revPBE+D3 gives the (11-20) surface of MgCdS2 (P3m1) (6.2 Å film) an ionization energy of 6.20 eV.